First-principles data

With DFT (r2SCAN), we obtain for BiTeF (P63mc, No. 186) a hole mass (harmonic mean over directions) of 0.531 m_e.

With DFT (r2SCAN), we obtain for Cd3MgSeTe3 (R3m) a hole mass (harmonic mean over directions) of 0.278 m_e.

Calculations on InAlGa2As3Sb (Cm, No. 8) with DFT (r2SCAN) yield a hole mass (harmonic mean over directions) of 0.114 m_e, a highest zone-centre vibration of the computed cell of 354.7 cm⁻¹ and an energy of mixing from Ga2Al2As3Sb and Ga2In2As3Sb in the Fmm2 structure of -1.010 meV/atom.

Calculations on GaPS2Se2 (C2, No. 5) with TM yield a hole mass (harmonic mean over directions) of 0.660 m_e.

Calculations on BaPtH4 (barium platinum hydride) (Immm, No. 71) with DFT (r2SCAN) yield a hole mass (harmonic mean over directions) of 0.622 m_e.

Calculations on Ag2Ba2SeTeCl2 (P4mm, No. 99) with DFT-PBEsol yield a hole mass (harmonic mean over directions) of 0.507 m_e, a shear modulus (Hill average) of 14.90 GPa, a Young's modulus (Hill average) of 39.81 GPa, an elastic constant C11 of 71.32 GPa and an elastic constant C12 of 24.40 GPa.

Calculations on TiTlAuAg2Te4 (P-42m, No. 111) with mBEEF (remark: doubtful) yield a hole mass (harmonic mean over directions) of 0.427 m_e.

Calculations on Ca2In2O5 (calcium indium oxide) (I-42m, No. 121) with DFT (LDA) yield a hole mass (harmonic mean over directions) of 1.686 m_e.

With DFT (r2SCAN), we obtain for Al2Ga2P3N (R3m, No. 160) a hole mass (harmonic mean over directions) of 0.295 m_e.

Calculations on AlPOTe2Se (P1, No. 1) with DFT (r2SCAN) yield a hole mass (harmonic mean over directions) of 1.129 m_e, a highest zone-centre vibration of the computed cell of 946.3 cm⁻¹ and an energy of mixing from AlPOSe3 and AlPOTe3 in the P1 structure of 5.191 meV/atom.

With GLLB-SC, we obtain for CaMg2Sb2 (calcium magnesium antimonide) (P-3m1, No. 164) (+3% (0001) biaxial strain, out-of-plane dimension fixed) a hole mass (harmonic mean over directions) of 0.257 m_e.

With DFT-PBEsol, we obtain for CsTlPb2Cl6 (cesium thallium lead chloride) (R3, No. 146) a hole mass (harmonic mean over directions) of 0.381 m_e, a shear modulus (Hill average) of 5.62 GPa, a Young's modulus (Hill average) of 15.51 GPa, an elastic constant C11 of 33.68 GPa and an elastic constant C12 of 22.49 GPa.